In3AlS6 [Cm] was studied in r2SCAN+D3(BJ), where its lowest zone-center optical phonon frequency (negative if imaginary) equals -37.33 cm-1.
rock-salt ZnO [Fm-3m, #225] (uniaxial strain ∥ [111]: -1%) was studied in DFT (r2SCAN), where its lowest zone-center optical phonon frequency (negative if imaginary) equals 242.6 cm-1, its average ε∞ equals 4.756, its direction-averaged n(0) equals 2.181 and its birefringence Δn (ne − no) equals -0.010. In experiments on unstrained ZnO (P63mc), the electronic permittivity is 3.7 (optical frequencies) and the refractive index is 2.029 (at 589 nm). In experiments on unstrained ZnO (hexagonal, P63mc), the size of the birefringence is 0.016 (at 589 nm).
In2N [I41/amd, #141] was studied in PET-OMat-S (machine-learned potential), where its lowest zone-center optical phonon frequency (negative if imaginary) equals -169.6 cm-1.
Within PBEsol+D3, MgRbCl3 [Pm-3m, #221] (-1% (110) biaxial strain) is found to have a lowest zone-center optical phonon frequency (negative if imaginary) of 81.51 cm-1.
Within optPBE-vdW, NiTaHf2 [P4/mmm, #123] is found to have a lowest zone-center optical phonon frequency (negative if imaginary) of 87.48 cm-1.
AsSeO [I4/mmm, #139] was studied in MACE-MPA-0 (machine-learned potential), where its lowest zone-center optical phonon frequency (negative if imaginary) equals -212.3 cm-1.
AuBa2P [R3m, #160] was studied in DFT-PBEsol, where its lowest zone-center optical phonon frequency (negative if imaginary) equals 54.02 cm-1.
Pt6Zn2N [Fm-3m] was studied in DFT-PBEsol, where its lowest zone-center optical phonon frequency (negative if imaginary) equals -25.79 cm-1.
CuZn3 [I4/mmm, #139] was studied in DFT-PBEsol, where its lowest zone-center optical phonon frequency (negative if imaginary) equals 140.0 cm-1.
SrGa4O7 [C2/c] was studied in DFT-PBEsol, where its lowest zone-center optical phonon frequency (negative if imaginary) equals 71.18 cm-1, its average ε∞ equals 3.382 and its direction-averaged n(0) equals 1.839.
A7 Sb (strained +2.25% in shear between [1-100] and [0001]) was studied in optB88-vdW, where its lowest zone-center optical phonon frequency (negative if imaginary) equals 103.0 cm-1.
Within PET-OMAD-S (machine-learned potential), Bi2AlIn [P-4m2, #115] is found to have a lowest zone-center optical phonon frequency (negative if imaginary) of 28.72 cm-1.
Within DFT-PBEsol, CaBa2S3 [Immm, #71] (keeping the Ba2SrS3 lattice) is found to have a lowest zone-center optical phonon frequency (negative if imaginary) of 45.70 cm-1, an average ε∞ of 4.987 and a direction-averaged n(0) of 2.233.
RuTi2ZrN4 [R3m, #160] was studied in PET-OMAD-S (machine-learned potential), where its lowest zone-center optical phonon frequency (negative if imaginary) equals 76.35 cm-1.
Ga2Cu2CaSr [P-3m1, #164] was studied in DFT-PBEsol, where its lowest zone-center optical phonon frequency (negative if imaginary) equals 73.71 cm-1.
Within DFT-PBEsol, CdRa2SeO6 [Fm-3m, #225] is found to have a lowest zone-center optical phonon frequency (negative if imaginary) of 96.74 cm-1.